First-principles data

1. H-covered Si(001)-(2×1) with rebonded SB step edges, apart from the reacting sites, reaction Si2H6(g) → Si2H5* + H* (dissociative adsorption) at the two atoms of the upper terrace's last dimer (bare Si and bare Si), in-plane supercell area 4.73 nm²: r2SCAN+rVV10 (remark: a bare dimer is flat rather than buckled in some state) zero-point correction to the activation barrier (from the adsorbed state) 0.00 eV, zero-point correction to the transition-state energy (relative to the separated reactants) 0.01 eV, zero-point correction to the adsorption energy before reaction 0.02 eV, zero-point correction to the reaction energy (from the separated reactants to the product) 0.05 eV
2. OH-terminated α-cristobalite SiO2(101), 4.9 single SiOH/nm², reaction O-SiMe2(NMe2)* + H → O-SiMe(NMe2)* + CH4 (ligand's removal by a hydrogen atom; following O-H* + SiMe2(NMe2)2 → O-SiMe2(NMe2)* + HNMe2; the grafted Si is bonded to one O of the surface), in-plane supercell area 1.63 nm²: r2SCAN+rVV10 zero-point correction to the activation barrier (from the adsorbed state) 0.06 eV, zero-point correction to the transition-state energy (relative to the separated reactants) 0.09 eV, zero-point correction to the adsorption energy before reaction 0.02 eV, zero-point correction to the reaction energy (from the separated reactants to the separated products) 0.20 eV